First-principles data

HSE06 run on Y6VO12 in R-3, neutral Li interstitial, 38-atom cell finished: density of electronic states g(E) within roughly 0.4 eV on either side of the Fermi level = 0.206 states/eV per atom, spin polarisation near the Fermi level = -48.65 %, total spin moment ms of the cell = 1 μ_B, maximum local spin moment = 0.144 μ_B
HSEsol run on Ta2Au in Fmmm, (010) facet, 10.6 Å film (remark: doubtful: it includes the strain energy of another functional's geometry) finished: surface formation energy = 2.55 J/m²